DFT results

When B5P2AsSb2 in P1, triclinic (P1 order with 44% unlike pairs) is calculated with r²SCAN, the energy relative to the ordered C2 structure is 7.261 meV per atom.

We ran DFT-LDA on ordered MgGeP1.5As0.5 in Pm, monoclinic (P1 order with 58% unlike pairs) (remark: doubtful: it includes the strain energy of another functional's geometry) and found that its energy relative to the ordered C2 structure is 74.49 meV per atom.

When WMoSrS6 in C2/m, monoclinic is calculated with HSE, the energy relative to the ordered C2 structure is 2.322 meV per atom.

When ordered Cd0.75Zn0.25Te0.5Se0.5 in Cm, monoclinic (P1 order with 50% unlike pairs) is calculated with GGA-PBEsol, the energy relative to the ordered C2 structure is 2.234 meV per atom.

We ran MN15 on ordered BeSiP1.5As0.5 in Pm, monoclinic (P1 order with 50% unlike pairs) (remark: doubtful: it includes the strain energy of another functional's geometry) and found that its energy relative to the ordered C2 structure is 84.64 meV per atom.

We ran HSE on ordered Hg0.2Zn0.4Cd0.4S0.2Te0.8 in P1, triclinic (P1 order with 50% unlike pairs) and found that its energy relative to the ordered C2 structure is 10.35 meV per atom.

When Hf4TeSe3 in P1 is calculated with r²SCAN, the energy relative to the ordered C2 structure is -7.080 meV per atom.

When Li2MgSiS2Se2 in Fmm2, orthorhombic is calculated with r²SCAN (remark: doubtful: it includes the strain energy of another functional's geometry), the energy relative to the ordered C2 structure is 4.705 meV per atom.